DFT results

* VPt6Al [P4/mmm]: r2SCAN meta-GGA intraband plasma frequency 3.58 eV, r.m.s. Fermi speed 3.46 ×10⁵ m/s, resistivity–mean free path product (ρλ) 14.5 ×10⁻¹⁶ Ω m², ωp,min 2.67 eV, Drude plasma energy (maximum over directions) 3.96 eV, resistivity × MFP along the best axis 12.3 ×10⁻¹⁶ Ω m²